PBE0@PBE gives InB7N8 (space group Amm2) a calculated band gap of 3.08 eV.
PBE0@PBE predicts that w-BN (space group P63mc) (+3% biaxial strain in the (0001) plane, other dimensions held) has a calculated band gap of 7.43 eV. Experiment gives unstrained BN (hexagonal, P63/mmc) a band gap of 5.96 eV.
PBE gives RuCoAs (space group P4/nmm) a calculated band gap of 0.00 eV.
r2SCAN+D3(BJ) gives S3Te5W4 (space group Pm) a calculated band gap of 0.00 eV.
PBE predicts that In2LaO6Sb (space group R32) has a calculated band gap of 1.31 eV.
HSE06@PBE predicts that Br6Cs2Se (space group Fm-3m) ((001) plane strained biaxially by +1%) has a calculated band gap of 2.58 eV.
r2SCAN+D3(BJ)-ATM predicts that SSeSi (space group P3m1) has a calculated band gap of 1.01 eV.
GFN1-xTB (tight binding) predicts that S3SeW2 (space group Pmm2) (uniaxially strained by +2% along [001], zero transverse strain) has a calculated band gap of 1.36 eV.
PBEsol gives CMoNbSi (space group Pmm2) a calculated band gap of 0.00 eV.
PBEsol predicts that Mg2Co3Ni3C2 (space group P-4m2) has a calculated band gap of 0.00 eV.
PBE0 predicts that BaMg2Bi2 (space group P-3m1) (-1.5% biaxial strain in the (0001) plane) has a calculated band gap of 1.66 eV.
HSE06@PBE gives sodium gold sulfide (NaAu3S2) (space group C2/m) a calculated band gap of 1.80 eV.